Simulation summary

Task: estimate the DD-r2SCAN result for Al on Zr's site next to interstitial H in HfZrO4 (Pc) (an ordered alloy, in its lowest form at each charge) (remark: not checked against measurements).
Answer: relaxation volume in charge state 0 -1.4 Å3, slope of the defect formation energy versus biaxial strain in the (001) plane (tensile positive) for charge state 0 45 meV/% and ∂E<sub>form</sub>/∂ε for [100] uniaxial loading with free lateral relaxation, tensile strain positive, charge 0 -54 meV/%

Task: estimate the PBEsol result for a defect pair of a Zn-on-Al substitution and a vacant Al site in wurtzite aluminium nitride (P6<sub>3</sub>mc, no. 186) (at the energy minimum of the migration path) (remark: the pair may not be bound; a rival form or path lies close; not checked against measurements).
Answer: ΔV<sub>rel</sub> (q = -4, E<sub>F</sub> = E<sub>V</sub>) 11.5 Å3 and V<sub>rel</sub> (q = -4, E<sub>F</sub> = CBM) -14.9 Å3

Q: What does HSE06 give for interstitial F in zinc-blende SiGe (F-43m) (an ordered alloy, in its lowest form at each charge) (remark: not checked against measurements)?
A: The ΔV<sub>rel</sub> (q = -1, E<sub>F</sub> = E<sub>V</sub>) is 6.1 Å3, the V<sub>rel</sub> (q = -1, E<sub>F</sub> = CBM) is 8.9 Å3, the dE_f/dε_∥ ((001) biaxial strain, tension positive, charge state -1, E<sub>F</sub> = E<sub>VBM</sub>) is -42 meV/%, the strain derivative of the defect formation energy for uniaxial stress along [110] (tensile strain positive), charge state -1, E<sub>F</sub> at the VBM, minimum over defect orientations is -29 meV/% and the strain coefficient of the formation energy (tension positive) for uniaxial loading along [110] with free lateral relaxation, most positive over orientations, charge -1, Fermi level at E<sub>V</sub> is -11 meV/%.

Q: What does DD-r2SCAN give for Tc at a substitutional site in diamond (carbon) (charge-state-specific ground-state geometry)?
A: The ΔV<sub>rel</sub> (q = +1, E<sub>F</sub> = E<sub>V</sub>) is 13.3 Å3, the V<sub>rel</sub> (q = +1, E<sub>F</sub> = CBM) is 14.1 Å3, the dE_f/dε_∥ ((001) biaxial strain, tension positive, charge state +1, E<sub>F</sub> = E<sub>VBM</sub>) is -693 meV/% and the formation energy change per unit tensile strain under [110] uniaxial stress, q = +1, E<sub>F</sub> at the valence band maximum is -343 meV/%.

Task: estimate the HSE06 result for an Ag interstitial defect in hexagonal lanthanum sesquioxide (at the energy minimum of the migration path) (remark: not checked against measurements).
Answer: ΔV<sub>rel</sub> (q = +1, E<sub>F</sub> = E<sub>V</sub>) 12.6 Å3 and V<sub>rel</sub> (q = +1, E<sub>F</sub> = CBM) 13.5 Å3

Q: What does HSE06 give for a defect pair of As at a substitutional site and a single vacancy in diamond cubic elemental silicon (Fd-3m, no. 227) (charge-state-specific ground-state geometry)?
A: The ΔV<sub>rel</sub> (q = +1, E<sub>F</sub> = E<sub>V</sub>) is -11.6 Å3, the V<sub>rel</sub> (q = +1, E<sub>F</sub> = CBM) is -14.5 Å3, the lower bound over defect orientations of the formation energy change per unit tensile biaxial strain in the (001) plane, charge +1, Fermi level at VBM is 43 meV/%, the biaxial strain coefficient of the defect formation energy ((001) plane, tensile positive), highest value over all orientations, charge state +1, Fermi energy at the valence-band edge is 183 meV/%, the strain derivative of the defect formation energy for uniaxial stress along [110] (tensile strain positive), charge state +1, E<sub>F</sub> at the VBM, minimum over defect orientations is -21 meV/% and the strain coefficient of the formation energy (tension positive) for uniaxial loading along [110] with free lateral relaxation, most positive over orientations, charge +1, Fermi level at E<sub>V</sub> is 172 meV/%.

Q: What does HSE06 give for a Cl interstitial defect in rutile tin(IV) oxide (at the energy minimum of the migration path) (remark: a rival form or path lies close; not checked against measurements)?
A: The ΔV<sub>rel</sub> (q = +1, E<sub>F</sub> = E<sub>V</sub>) is 17.2 Å3 and the V<sub>rel</sub> (q = +1, E<sub>F</sub> = CBM) is 26.0 Å3.

Task: estimate the r2SCAN result for Rh at a substitutional site in Mo (molybdenum) (Im-3m, no. 229).
Answer: relaxation volume in a 216-site supercell -1.7 Å3, d<sub>min</sub>(defect–Mo) 2.77 angstrom and QTAIM charge of the Rh defect atom -0.95 e

Task: estimate the r2SCAN result for the bound N–vacancy pair, with the vacancy on the Si site, in TiSi<sub>2</sub> (titanium disilicide) (Fddd, no. 70) (N coordinated by 1 Si and 3 Ti) (remark: rough, from a coarse k-mesh).
Answer: trace of the relaxation volume tensor 2.2 Å3

Q: What does HSE06 give for a defect pair of a N-on-O substitution and a Ti-on-Hf substitution in monoclinic hafnium(IV) oxide (charge-state-specific ground-state geometry) (remark: not checked against measurements)?
A: The ΔV<sub>rel</sub> (q = +3, E<sub>F</sub> = E<sub>V</sub>) is 0.5 Å3, the V<sub>rel</sub> (q = +3, E<sub>F</sub> = CBM) is 0.6 Å3, the dE_f/dε_∥ ((001) biaxial strain, tension positive, charge state +3, E<sub>F</sub> = E<sub>VBM</sub>) is 53 meV/% and the formation energy change per unit tensile strain under [100] uniaxial stress, q = +3, E<sub>F</sub> at the valence band maximum is 44 meV/%.

Task: estimate the r2SCAN result for a Mg-on-Cu substitution in cuprite (red copper oxide) (charge-state-specific ground-state geometry) (remark: not checked against measurements).
Answer: ΔV<sub>rel</sub> (q = +1, E<sub>F</sub> = E<sub>V</sub>) -12.8 Å3, V<sub>rel</sub> (q = +1, E<sub>F</sub> = CBM) -9.8 Å3, lower bound over defect orientations of the formation energy change per unit tensile biaxial strain in the (001) plane, charge +1, Fermi level at VBM 12 meV/%, biaxial strain coefficient of the defect formation energy ((001) plane, tensile positive), highest value over all orientations, charge state +1, Fermi energy at the valence-band edge 53 meV/%, strain derivative of the defect formation energy for uniaxial stress along [110] (tensile strain positive), charge state +1, E<sub>F</sub> at the VBM, minimum over defect orientations -2 meV/% and strain coefficient of the formation energy (tension positive) for uniaxial loading along [110] with free lateral relaxation, most positive over orientations, charge +1, Fermi level at E<sub>V</sub> 18 meV/%

Q: What does r2SCAN give for a vacant Al site in Ru<sub>2</sub>Al<sub>3</sub> intermetallic (I4/mmm, no. 139) (4e sublattice of Al)?
A: The relaxation volume in a 245-site supercell is -6.0 Å3 and the vacancy-to-nearest-Ru distance is 2.48 angstrom.